Computed values

C, 2D sheet, bilayer, 0° twist, C atop C | rev-vdW-DF2 | a 2.465 Å | mean nearest-neighbour distance 1.423 Å | vertical height h between the lowest and highest atoms 3.564 Å | distance between the centres of the two layers 3.564 Å